First-principles data

the reaction Mo(CH2CHCH2)Cp(CO)2* → MoCp(CO)2* + CH2CHCH2* on Mo(110) precovered with 9.1 CO per nm², 1.75 nm² cell; rev-vdW-DF2 (remark: this method missed its lab check on clean surfaces' barriers; the barrier may be far too high, as the path may not begin at the reactant's lowest pose; any barrier to entering the layer is left out); saddle-point energy with respect to the gaseous reactant -1.85 eV